Computed values

* MgZrIrIn (F-43m), +3% equibiaxial strain in (001): DFT-LDA energy relative to the unstrained cell 10.84 meV/atom, mean in-plane stress, positive in tension 3.583 GPa
* ordered HgSe0.5Te0.5 (R3m), +3% equibiaxial strain in (11-20): HSE06 hybrid DFT energy relative to the unstrained cell 13.81 meV/atom, mean in-plane stress, positive in tension 2.253 GPa
* Ag2CdZrS4 (I-42m), -0.5% biaxial strain in the (100) plane: GGA-PBEsol energy relative to the unstrained cell 0.114 meV/atom, mean in-plane stress, positive in tension -0.153 GPa
* InAl2P2As (I-4m2), -3.6% uniaxial strain parallel to [110]: PET-OMAD-S (machine-learned potential) energy relative to the unstrained cell 5.319 meV/atom, uniaxial stress, positive in tension -1.996 GPa
* NiAs-type MgTe (P63/mmc), +3% shear strain between [1-100] and [11-20]: r2SCAN+D3(BJ)-ATM energy relative to the unstrained cell 1.834 meV/atom, shear stress 0.756 GPa
* SrCu2O2 (I41/amd), +1% uniaxial strain along [001]: rigid-ion Morse (force field) (remark: doubtful: it relaxed to a cell whose proportions differ from the given one's by over 8%) energy relative to the unstrained cell 0.681 meV/atom, uniaxial stress, positive in tension 1.574 GPa
* Cu2PS4 (I-42m), +1.2% equibiaxial strain in (001): SevenNet-l3i5 (machine-learned potential) energy relative to the unstrained cell 0.415 meV/atom, mean in-plane stress, positive in tension 0.290 GPa
* ordered Ge0.125Si0.875 (P-4m2), uniaxial strain ∥ [001]: -4.5%, transverse dimensions constant: WC energy relative to the unstrained cell 19.91 meV/atom, uniaxial stress, positive in tension -6.857 GPa
* ordered CsO4I0.5Br0.5 (I-4m2), +1.5% biaxial strain in (001), no Poisson relaxation: GGA-PBEsol energy relative to the unstrained cell 0.990 meV/atom, mean in-plane stress, positive in tension 0.477 GPa
* silicon carbide (SiC) (C2/m), -2.4% uniaxial strain parallel to [100]: OFR2 energy relative to the unstrained cell 8.550 meV/atom, uniaxial stress, positive in tension -10.11 GPa
* Pb2MgSSe2 (Imm2), +1.5% uniaxial strain along [100]: TM energy relative to the unstrained cell 1.163 meV/atom, uniaxial stress, positive in tension 1.011 GPa
* NbO (Pm-3m), +1% uniaxial strain along [111], other dimensions held: PET-OMat-S (machine-learned potential) energy relative to the unstrained cell 1.514 meV/atom, uniaxial stress, positive in tension 3.671 GPa
* Ca3S2Se (P-3m1), -3.6% biaxial strain in (10-10), no Poisson relaxation: PET-MAD-S 1.6 (machine-learned potential) energy relative to the unstrained cell 28.83 meV/atom, mean in-plane stress, positive in tension -5.733 GPa
* ordered Ga0.4Al0.6N (I4/mmm), sheared by +3.6% between the [110] and [001] axes: PET-MAD-S 1.6 (machine-learned potential) energy relative to the unstrained cell 9.447 meV/atom, shear stress 9.656 GPa
* zinc-blende magnesium selenide (F-43m), +2.4% biaxial strain in (001), no Poisson relaxation: WC energy relative to the unstrained cell 9.606 meV/atom, mean in-plane stress, positive in tension 2.286 GPa
* MgZn2O3 (P3m1), +3% equibiaxial strain in (0001): rigid-ion Morse (force field) energy relative to the unstrained cell 15.37 meV/atom, mean in-plane stress, positive in tension 6.758 GPa
* wurtzite Si0.5Ge0.5 (P63mc), +1.2% equibiaxial strain in (0001): GFN1-xTB (tight binding) energy relative to the unstrained cell 3.293 meV/atom, mean in-plane stress, positive in tension 1.863 GPa
* IrSbP (P21/c), +1.5% equibiaxial strain in (001): r2SCAN+SOC energy relative to the unstrained cell 9.621 meV/atom, mean in-plane stress, positive in tension 5.354 GPa
* Ga5Al3TeSe7 (P3m1), -2.25% biaxial strain in the (0001) plane, other dimensions held: rVV10 energy relative to the unstrained cell 9.516 meV/atom, mean in-plane stress, positive in tension -2.702 GPa
* ordered FrBa0.5Sr0.5F3 (Fm-3m), +2% equibiaxial strain in (111): PET-MAD-S 1.6 (machine-learned potential) energy relative to the unstrained cell 2.350 meV/atom, mean in-plane stress, positive in tension 0.839 GPa
* Mg3Ga2O6 (R3m), -1.6% equibiaxial strain in (0001): GGA-PBEsol energy relative to the unstrained cell 5.483 meV/atom, mean in-plane stress, positive in tension -5.075 GPa
* HgBe3S2Se2 (Pmm2), -1.6% equibiaxial strain in (001): SCAN+rVV10 energy relative to the unstrained cell 3.826 meV/atom, mean in-plane stress, positive in tension -2.077 GPa
* Bi3AsSe6 (R3m), +2% equibiaxial strain in (0001): SevenNet-0+D3(BJ) (machine-learned potential) energy relative to the unstrained cell 4.370 meV/atom, mean in-plane stress, positive in tension 1.297 GPa
* cadmium telluride (CdTe), +3% uniaxial strain parallel to [001]: PET-OMat-S (machine-learned potential) energy relative to the unstrained cell 2.393 meV/atom, uniaxial stress, positive in tension 0.726 GPa